Relaxed structures from a DFT study of Cu on Al's site at the Sb core of the 30° Shockley partial in AlSb (F-43m)

They can include metastable forms and reference structures, such as a clean host or a free molecule. Learned potentials proposed many of the starting structures, and made any amorphous part.

The defect in the dipole's cell (Al287CuSb288, charge -3, net moment 1 μB), relaxed in r2SCAN:
576
Lattice="23.3494 -21.4254 1.0394 22.1577 21.4254 -0.9375 0 0 17.4789" pbc="T T T"
Sb 13.609 10.243 -0.405
Al 16.149 11.125 -0.267
Al 31.298 11.155 -0.325
Sb 18.72 6.671 -0.221
Sb 26.308 6.671 -0.179
Al 21.245 7.555 -0.18
Al 28.822 7.561 -0.236
Sb 21.226 10.233 -0.192
Sb 28.793 10.231 -0.238
Al 23.751 11.123 -0.183
Sb 16.181 13.81 -0.235
Al 18.72 14.696 -0.155
Al 26.278 14.694 -0.172
Al 26.377 3.998 -0.121
Sb 23.757 13.798 -0.141
Sb 18.787 17.373 -0.06
Sb 26.305 17.366 -0.085
Al 16.501 0.413 0.044
Al 23.998 0.432 0.033
Al 21.327 18.281 -0.03
Al 14.153 -3.1 0.301
Al 29.267 -3.116 0.251
Sb 31.911 -7.559 0.419
Sb 34.463 -3.907 0.415
Al 11.693 -6.832 0.499
Al 34.444 -6.613 0.521
Sb 11.725 -4.214 0.502
Sb 9.144 -7.622 0.649
Al 6.658 -3.146 0.785
Al 37.025 -3.064 0.911
Sb 6.686 -0.462 0.984
Al 4.248 0.478 1.066
Sb 44.876 -0.463 1.177
Al 42.386 0.448 1.238
Sb 4.613 3.139 1.327
Sb 37.192 -0.403 1.369
Al 7.2 3.99 1.396
Sb 7.244 6.679 1.5
Al 37.578 4.083 1.619
Sb 37.621 6.743 1.66
Al 9.799 7.541 1.687
Sb 12.434 3.044 1.788
Sb 35.07 3.262 1.811
Al 32.585 7.627 1.807
Sb 32.57 10.284 1.835
Al 12.344 11.167 1.754
Al 14.952 3.974 1.922
Sb 14.904 6.665 1.853
Sb 30.093 6.683 1.94
Al 17.434 7.555 1.949
Sb 17.426 10.239 1.931
Sb 10.438 -0.664 1.972
Al 30.154 4.007 2.004
Sb 22.523 6.67 2.012
Al 25.042 7.559 2.006
Sb 25.014 10.232 1.997
Al 19.958 11.125 1.991
Al 27.533 11.123 1.955
Sb 19.977 13.804 2.033
Sb 27.53 13.791 1.994
Sb 32.739 -0.449 2.119
Sb 20.068 3.11 2.053
Sb 27.649 3.11 2.068
Al 22.584 3.995 2.074
Al 22.506 14.698 2.054
Sb 22.559 17.373 2.148
Al 25.086 18.283 2.124
Sb 25.301 -0.458 2.217
Al 12.858 0.399 2.172
Al 20.244 0.439 2.232
Al 27.808 0.437 2.179
Sb 17.756 -0.456 2.262
Sb 20.396 -18.297 2.398
Al 22.92 -17.392 2.363
Sb 22.993 -14.715 2.444
Al 22.989 -6.687 2.447
Sb 22.928 -4.015 2.372
Al 17.875 -3.124 2.398
Al 25.446 -3.129 2.378
Al 17.975 -13.801 2.507
Al 25.526 -13.827 2.455
Sb 17.978 -11.133 2.532
Sb 25.549 -11.147 2.483
Al 28.084 -10.264 2.532
Al 20.495 -10.246 2.484
Sb 20.471 -7.575 2.463
Sb 28.073 -7.584 2.5
Al 15.429 -6.703 2.544
Sb 15.383 -4.042 2.482
Sb 30.563 -4.009 2.479
Al 33.089 -3.074 2.531
Al 30.606 -6.688 2.58
Al 10.421 -3.257 2.615
Al 35.053 0.723 2.619
Sb 33.165 -11.18 2.686
Al 12.942 -10.286 2.671
Sb 12.932 -7.635 2.698
Sb 35.715 -7.556 2.739
Al 7.886 -6.74 2.851
Sb 7.902 -4.084 2.92
Al 38.264 -6.702 2.979
Al 8.192 0.425 3.038
Sb 38.323 -4.021 3.072
Al 40.886 -3.144 3.174
Sb 3.052 -0.46 3.248
Al 0.571 0.457 3.308
Sb 41.143 -0.473 3.407
Al 38.649 0.401 3.509
Sb 8.511 3.069 3.574
Sb 38.8 3.102 3.754
Al 11.102 3.892 3.915
Sb 11.075 6.607 3.902
Al 36.367 7.62 3.865
Al 33.866 4.185 4.007
Sb 33.828 6.823 3.999
Al 13.609 7.54 4.015
Sb 13.611 10.243 3.965
Al 31.312 11.153 4.042
Al 28.83 7.574 4.13
Sb 28.8 10.244 4.13
Al 16.149 11.131 4.105
Sb 16.173 13.818 4.139
Sb 16.254 3.102 4.158
Sb 31.423 3.111 4.177
Al 18.779 3.99 4.222
Al 26.378 4 4.246
Sb 18.721 6.671 4.151
Sb 26.317 6.674 4.188
Al 21.247 7.557 4.191
Sb 21.23 10.235 4.177
Al 23.755 11.128 4.186
Sb 23.771 13.805 4.226
Al 18.714 14.698 4.221
Al 26.295 14.704 4.196
Al 31.517 0.415 4.328
Sb 23.869 3.108 4.269
Sb 18.773 17.375 4.323
Sb 26.348 17.381 4.277
Al 21.312 18.28 4.347
Sb 21.538 -0.454 4.415
Sb 29.019 -0.458 4.409
Al 16.435 0.431 4.41
Al 24.036 0.437 4.396
Sb 24.163 -18.29 4.542
Al 21.656 -3.125 4.549
Sb 13.931 -0.477 4.484
Al 19.145 -17.399 4.601
Al 26.709 -17.393 4.558
Sb 26.784 -14.713 4.644
Al 21.735 -13.823 4.637
Sb 24.26 -7.581 4.642
Sb 19.151 -4.019 4.582
Sb 26.73 -4.023 4.587
Al 29.253 -3.121 4.628
Sb 19.215 -14.72 4.675
Al 29.332 -13.837 4.713
Sb 21.752 -11.146 4.666
Sb 29.362 -11.148 4.73
Al 24.278 -10.257 4.665
Al 16.722 -10.249 4.731
Sb 16.699 -7.586 4.719
Al 19.208 -6.687 4.652
Al 26.788 -6.698 4.67
Al 14.11 -3.141 4.653
Sb 14.214 -11.153 4.832
Al 31.904 -10.257 4.847
Sb 31.915 -7.557 4.789
Sb 34.481 -3.906 4.78
Al 11.649 -6.699 4.867
Al 34.45 -6.614 4.888
Sb 11.61 -4.026 4.871
Sb 9.141 -7.611 5.02
Al 6.722 -3.142 5.149
Al 35.111 0.722 5.235
Al 37.064 -3.099 5.26
Sb 6.944 -0.461 5.265
Al 4.432 0.449 5.378
Sb 44.815 -0.462 5.576
Al 42.321 0.449 5.647
Sb 37.423 -0.472 5.72
Sb 4.643 3.124 5.685
Al 7.218 3.979 5.76
Sb 7.254 6.671 5.857
Al 37.603 4.086 5.958
Sb 37.629 6.746 6.028
Sb 35.113 3.238 6.135
Al 9.807 7.529 6.059
Al 12.344 11.166 6.125
Sb 12.412 3.05 6.191
Sb 14.901 6.66 6.232
Al 32.579 7.641 6.211
Sb 32.568 10.296 6.221
Al 14.947 3.969 6.317
Al 30.144 4.014 6.342
Sb 30.088 6.69 6.31
Al 17.434 7.553 6.322
Sb 17.427 10.236 6.299
Al 27.533 11.123 6.327
Sb 20.075 3.112 6.428
Sb 27.641 3.111 6.438
Al 22.592 3.995 6.446
Sb 22.526 6.671 6.382
Al 25.045 7.559 6.373
Sb 25.015 10.232 6.367
Al 19.96 11.123 6.36
Sb 19.985 13.802 6.398
Sb 27.528 13.791 6.369
Al 22.514 14.699 6.419
Sb 32.957 -0.389 6.472
Sb 22.577 17.376 6.507
Al 25.108 18.289 6.482
Sb 17.753 -0.454 6.592
Sb 25.274 -0.462 6.609
Al 20.248 0.44 6.575
Al 27.769 0.438 6.581
Al 22.912 -17.393 6.738
Sb 22.926 -4.017 6.75
Al 12.668 0.407 6.668
Sb 20.383 -18.296 6.773
Sb 22.99 -14.715 6.816
Al 25.522 -13.821 6.828
Sb 20.47 -7.576 6.841
Al 22.988 -6.69 6.822
Sb 15.372 -4.03 6.839
Sb 30.588 -3.986 6.843
Al 17.87 -3.124 6.753
Al 25.442 -3.131 6.753
Al 17.981 -13.801 6.875
Sb 17.981 -11.134 6.908
Sb 25.55 -11.142 6.853
Al 28.087 -10.257 6.904
Al 20.497 -10.246 6.857
Sb 28.083 -7.574 6.869
Al 15.426 -6.696 6.903
Al 30.617 -6.671 6.947
Al 33.12 -3.04 6.888
Al 12.938 -10.272 7.019
Sb 12.924 -7.617 7.019
Sb 33.168 -11.19 7.053
Sb 35.711 -7.557 7.111
Al 10.402 -3.228 7.144
Al 7.883 -6.737 7.229
Sb 7.888 -4.083 7.321
Al 38.257 -6.699 7.361
Sb 38.304 -4.016 7.469
Sb 3.131 -0.452 7.549
Al 40.866 -3.135 7.556
Sb 10.437 -0.641 7.596
Al 8.069 0.449 7.557
Al 0.636 0.454 7.63
Sb 41.05 -0.457 7.827
Al 38.548 0.476 7.967
Sb 8.48 3.093 7.967
Sb 38.784 3.15 8.138
Al 36.363 7.625 8.23
Al 11.084 3.886 8.333
Al 33.864 4.064 8.35
Sb 11.069 6.603 8.281
Sb 13.611 10.242 8.335
Sb 33.853 6.734 8.357
Al 13.603 7.54 8.394
Al 31.298 11.163 8.416
Sb 16.264 3.102 8.539
Sb 31.388 3.138 8.534
Sb 18.724 6.677 8.524
Al 28.823 7.565 8.504
Sb 21.23 10.237 8.549
Sb 28.794 10.236 8.502
Al 16.151 11.125 8.474
Sb 16.183 13.81 8.504
Al 31.603 0.476 8.616
Sb 23.867 3.106 8.645
Al 18.781 3.998 8.595
Al 26.378 4 8.62
Sb 26.309 6.673 8.561
Al 21.25 7.559 8.561
Al 23.755 11.128 8.557
Sb 23.765 13.804 8.598
Al 18.723 14.696 8.585
Al 26.287 14.705 8.568
Sb 29.097 -0.448 8.745
Sb 18.793 17.374 8.679
Sb 26.328 17.378 8.652
Al 21.334 18.281 8.708
Sb 14.05 -0.464 8.833
Sb 21.491 -0.453 8.794
Al 16.521 0.431 8.783
Al 23.996 0.433 8.775
Sb 24.18 -18.292 8.902
Al 26.726 -17.398 8.917
Al 21.639 -3.124 8.919
Al 19.146 -17.393 8.979
Sb 19.215 -14.715 9.049
Sb 26.791 -14.717 9.005
Al 21.736 -13.821 9.01
Sb 21.757 -11.145 9.037
Al 24.282 -10.255 9.036
Sb 24.267 -7.579 9.012
Al 19.193 -6.683 9.021
Al 26.795 -6.692 9.039
Sb 19.129 -4.013 8.954
Sb 26.741 -4.016 8.955
Al 14.119 -3.137 9.031
Al 29.268 -3.116 8.991
Al 29.34 -13.848 9.078
Sb 29.364 -11.156 9.096
Al 16.71 -10.247 9.099
Sb 16.681 -7.58 9.089
Sb 14.193 -11.134 9.201
Al 31.903 -10.259 9.212
Sb 31.911 -7.56 9.157
Al 11.689 -6.802 9.249
Sb 34.463 -3.907 9.154
Al 34.444 -6.614 9.26
Sb 11.678 -4.178 9.261
Sb 9.144 -7.612 9.393
Al 6.684 -3.119 9.534
Al 37.025 -3.065 9.65
Sb 6.776 -0.437 9.729
Al 4.31 0.464 9.792
Sb 44.893 -0.463 9.913
Al 42.398 0.447 9.976
Sb 37.19 -0.404 10.109
Sb 4.623 3.134 10.066
Al 7.206 3.985 10.157
Sb 7.248 6.677 10.237
Al 37.578 4.084 10.357
Sb 37.621 6.744 10.397
Al 9.802 7.54 10.434
Sb 35.07 3.263 10.55
Al 32.585 7.632 10.546
Al 12.344 11.169 10.495
Sb 12.422 3.037 10.58
Sb 14.902 6.665 10.603
Sb 32.569 10.289 10.575
Al 14.941 3.972 10.695
Al 30.154 4.009 10.744
Sb 30.093 6.685 10.68
Al 17.433 7.555 10.696
Al 25.041 7.559 10.746
Sb 17.427 10.239 10.672
Sb 25.014 10.232 10.738
Al 19.958 11.126 10.731
Al 27.532 11.125 10.696
Sb 27.529 13.793 10.736
Sb 20.066 3.111 10.804
Sb 27.65 3.11 10.808
Al 22.583 3.994 10.817
Sb 22.522 6.67 10.754
Sb 19.98 13.805 10.772
Al 22.51 14.7 10.792
Sb 10.39 -0.644 10.88
Sb 32.74 -0.45 10.858
Al 27.808 0.437 10.919
Sb 22.567 17.376 10.886
Al 25.098 18.286 10.863
Sb 25.3 -0.458 10.957
Sb 17.719 -0.446 11.023
Al 12.805 0.385 11.047
Al 20.216 0.438 10.972
Sb 20.401 -18.298 11.137
Al 22.926 -17.394 11.101
Sb 22.926 -4.014 11.112
Al 17.855 -3.116 11.134
Al 25.445 -3.129 11.118
Sb 22.997 -14.717 11.183
Al 17.974 -13.8 11.246
Al 25.529 -13.829 11.195
Sb 25.551 -11.149 11.222
Al 20.495 -10.244 11.223
Sb 20.47 -7.573 11.204
Sb 28.074 -7.586 11.239
Al 22.988 -6.687 11.187
Sb 15.359 -4.02 11.23
Sb 30.564 -4.01 11.218
Sb 17.978 -11.132 11.272
Al 28.086 -10.267 11.271
Al 15.417 -6.683 11.281
Al 30.606 -6.689 11.318
Al 33.089 -3.075 11.27
Sb 33.166 -11.181 11.42
Al 12.936 -10.265 11.414
Al 10.41 -3.213 11.427
Al 35.053 0.723 11.358
Sb 12.919 -7.609 11.452
Sb 35.715 -7.555 11.477
Al 7.883 -6.733 11.597
Al 38.265 -6.702 11.718
Sb 7.899 -4.08 11.674
Sb 38.324 -4.021 11.81
Al 40.889 -3.144 11.911
Al 8.209 0.433 11.892
Sb 3.088 -0.456 11.98
Al 0.599 0.453 12.041
Sb 41.147 -0.473 12.141
Al 38.651 0.401 12.245
Sb 8.517 3.089 12.333
Sb 38.801 3.102 12.491
Sb 11.072 6.613 12.641
Al 36.367 7.622 12.601
Al 11.12 3.897 12.742
Al 33.866 4.186 12.746
Sb 33.828 6.824 12.737
Sb 13.611 10.248 12.704
Al 13.602 7.545 12.765
Al 16.148 11.133 12.846
Al 31.312 11.156 12.782
Sb 16.236 3.091 12.917
Sb 31.424 3.111 12.915
Sb 18.716 6.667 12.895
Sb 26.316 6.673 12.928
Al 21.241 7.554 12.932
Al 28.829 7.575 12.869
Sb 21.228 10.233 12.918
Sb 28.799 10.244 12.87
Al 23.752 11.126 12.926
Sb 16.174 13.82 12.878
Al 26.291 14.703 12.937
Sb 23.868 3.108 13.011
Al 18.755 3.984 12.968
Al 26.377 3.999 12.986
Sb 23.767 13.803 12.966
Al 18.715 14.699 12.959
Sb 26.342 17.378 13.023
Sb 21.526 -0.453 13.149
Sb 29.02 -0.459 13.148
Al 24.026 0.436 13.131
Al 31.518 0.415 13.067
Sb 18.774 17.377 13.061
Al 21.314 18.281 13.083
Al 16.334 0.404 13.171
Sb 24.169 -18.292 13.28
Al 19.147 -17.399 13.338
Al 26.715 -17.396 13.296
Sb 19.139 -4.013 13.318
Sb 26.729 -4.024 13.325
Al 21.645 -3.124 13.285
Sb 19.216 -14.72 13.413
Sb 26.789 -14.715 13.382
Al 21.736 -13.823 13.375
Sb 21.753 -11.146 13.405
Al 24.279 -10.257 13.403
Sb 24.26 -7.581 13.38
Al 19.202 -6.68 13.388
Al 26.788 -6.699 13.409
Al 14.093 -3.053 13.398
Al 29.253 -3.122 13.367
Sb 13.827 -0.413 13.388
Al 29.337 -13.84 13.455
Sb 29.364 -11.15 13.469
Al 16.719 -10.241 13.467
Sb 16.693 -7.577 13.453
Sb 31.917 -7.558 13.527
Sb 34.482 -3.905 13.519
Sb 14.214 -11.151 13.566
Al 31.905 -10.257 13.584
Al 11.641 -6.665 13.633
Al 34.451 -6.613 13.627
Sb 11.606 -3.995 13.67
Sb 9.142 -7.609 13.762
Al 6.713 -3.146 13.901
Al 37.065 -3.098 13.999
Al 35.111 0.722 13.973
Sb 6.914 -0.469 14.067
Al 4.419 0.451 14.15
Sb 44.821 -0.461 14.304
Al 42.325 0.448 14.38
Sb 4.638 3.127 14.429
Sb 37.424 -0.471 14.456
Al 7.213 3.981 14.507
Sb 7.255 6.675 14.602
Al 37.604 4.085 14.695
Sb 37.63 6.745 14.762
Al 9.809 7.539 14.797
Sb 12.382 2.908 14.927
Sb 35.113 3.239 14.873
Al 32.579 7.638 14.95
Al 12.343 11.17 14.865
Al 14.848 3.943 15.044
Sb 14.894 6.647 14.969
Sb 30.087 6.688 15.049
Sb 17.425 10.234 15.038
Sb 32.568 10.292 14.959
Al 30.143 4.013 15.081
Sb 22.523 6.668 15.121
Al 17.42 7.549 15.062
Al 25.041 7.555 15.112
Sb 25.011 10.227 15.106
Al 19.956 11.122 15.099
Al 27.529 11.116 15.066
Sb 19.981 13.8 15.138
Sb 27.52 13.782 15.11
Sb 32.957 -0.389 15.211
Sb 20.07 3.109 15.166
Sb 27.641 3.11 15.177
Al 22.584 3.992 15.185
Al 22.51 14.698 15.159
Sb 22.567 17.374 15.247
Al 25.094 18.287 15.223
Sb 17.743 -0.45 15.325
Sb 25.271 -0.462 15.343
Al 20.233 0.435 15.311
Al 27.767 0.437 15.318
Sb 20.384 -18.296 15.511
Al 22.913 -17.393 15.475
Sb 22.921 -4.017 15.485
Al 17.856 -3.115 15.492
Al 25.439 -3.132 15.49
Cu 12.63 0.404 15.523
Sb 22.991 -14.715 15.553
Al 17.981 -13.798 15.612
Al 25.523 -13.821 15.565
Sb 17.98 -11.131 15.643
Sb 25.551 -11.142 15.591
Al 28.088 -10.258 15.642
Al 20.496 -10.244 15.594
Sb 20.468 -7.574 15.576
Sb 28.083 -7.575 15.608
Al 15.425 -6.681 15.64
Al 22.986 -6.688 15.558
Sb 15.361 -4.021 15.568
Sb 30.588 -3.987 15.582
Al 33.12 -3.04 15.627
Al 30.618 -6.672 15.685
Sb 33.167 -11.182 15.793
Al 12.94 -10.281 15.755
Sb 12.932 -7.631 15.753
Sb 35.711 -7.554 15.85
Al 7.874 -6.75 15.968
Al 10.376 -3.192 15.954
Al 38.258 -6.697 16.1
Sb 7.88 -4.101 16.068
Sb 38.305 -4.014 16.208
Al 40.866 -3.134 16.294
Sb 3.096 -0.454 16.299
Al 8.044 0.417 16.358
Al 0.611 0.456 16.373
Sb 10.465 -0.583 16.493
Sb 41.051 -0.456 16.561
Al 38.548 0.477 16.703
Sb 8.471 3.08 16.708
Sb 38.783 3.151 16.876
Al 11.093 3.889 16.988
Sb 11.062 6.609 17.019
Al 36.366 7.616 16.968
Al 33.864 4.062 17.089
Sb 33.853 6.732 17.096
Al 13.596 7.54 17.12
Sb 16.248 3.087 17.247
Sb 31.388 3.137 17.274
Al 18.759 3.989 17.326
Al 31.602 0.474 17.355
Sb 23.867 3.105 17.381
Sb 14.051 -0.471 17.478
Sb 21.496 -0.454 17.525
Sb 29.096 -0.449 17.483
Sb 24.172 -18.29 17.644
Al 19.145 -17.392 17.716
Al 26.718 -17.395 17.655
Sb 26.789 -14.714 17.745
Al 21.735 -13.821 17.747
Sb 24.265 -7.578 17.749
Sb 19.131 -4.014 17.686
Sb 26.74 -4.015 17.692
Al 21.638 -3.124 17.657
Sb 19.214 -14.714 17.786
Al 29.339 -13.844 17.817
Sb 29.363 -11.153 17.838
Sb 21.756 -11.144 17.775
Al 24.281 -10.254 17.774
Al 16.711 -10.247 17.836
Sb 16.684 -7.581 17.822
Al 19.195 -6.683 17.759
Al 26.794 -6.692 17.777
Sb 14.198 -11.145 17.936
Al 31.903 -10.258 17.953
